First-principles data

We ran HSE06 ΔSCF on r²SCAN geometries on Au at the Ge position (Au_Ge) in argutite (GeO2) (charge +1, atom: Ge with 6 O at 1.85 to 1.90 Å, 3.5 Å from the defect) (remark: such values missed their lab check) and found that its Ge 2p binding energy shift with respect to the pristine bulk is 0.30 eV. We ran PBEsol ΔSCF on r²SCAN geometries on a Ga-vacancy complex (V_Ge–Ga_Ge) in diamond-cubic Ge (Fd-3m) (at the measured lattice, charge -3, atom: Ge with 1 Ga at 2.42 Å and 3 Ge at 2.44 to 2.47 Å, 2.4 Å from the defect) (remark: such values missed their lab check; one k-point can split like atoms by about 0.3 eV; less sure, as charge may have moved towards the hole) and found that its Ge 2p binding energy shift with respect to the pristine bulk is -0.70 eV. We ran PBEsol ΔSCF on HSE06 geometries on a Ge atom (bonded to 3 Ge at 2.48 to 2.50 Å; 0.0 Å from the defect's centre; 0.5 Å into the Ge from the interface) at a Ge dangling bond (backed by three Ge) (charge -1; 0.5 Å into the Ge from the interface) in a stack of GeO2/Ge(110) interface (remark: atoms' shifts narrowly missed their lab check; one small model of the interface) and found that its ΔBE(Ge 2p) vs. the interior mean of defect-free Ge is -0.97 eV, its Ge 2p core-level shift in the initial-state approximation, relative to the average for atoms inside the germanium in the absence of the defect is -1.08 eV and its final-state relaxation part of the Ge 2p chemical shift vs. the average line inside defect-free germanium is 0.11 eV. We ran HSE06 ΔSCF on a Ge atom (bonded to 2 Ge at 2.46 Å and 1 Si at 2.46 Å; 2.1 Å from the defect's centre; 4.7 Å into the Si0.5Ge0.5 from the interface) at a Si vacancy (charge -2; 3.5 Å into the Si0.5Ge0.5 from the interface) in a stack of pseudomorphic Si0.5Ge0.5 layer on the Si(001) substrate (remark: atoms' shifts narrowly missed their lab check; one small model of the interface) and found that its Ge 2p binding energy shift referenced to the average in the interior of defect-free Si0.5Ge0.5 is -0.95 eV. We ran HSE06 ΔSCF on a Ge atom (bonded to 4 Si at 2.41 to 2.70 Å; 2.1 Å from the defect's centre; 7.4 Å into the Si0.75Ge0.25 from the interface) at a Ge vacancy (charge -2; 6.3 Å into the Si0.75Ge0.25 from the interface) in a stack of film of SiO2 on (001) Si0.75Ge0.25 fully strained to Si (remark: atoms' shifts narrowly missed their lab check; one small model of the interface; the alloy is an ordered stand-in) and found that its Ge 2p core-level shift relative to the same atom in the defect-free structure is -1.09 eV.